Calculated properties

With TASK, we obtain for a Si vacancy with added 2 H near the interface of SiO2 on 4H-SiC(11-20) (2.3 Å into the 4H-SiC from interface 1) (remark: one site in one model; a broken-symmetry spin state; the same calculation in HSE06 missed its lab check) a Fermi level above the 4H-SiC VBM at which charge states 0 and -1 have equal formation energy of 1.17 eV.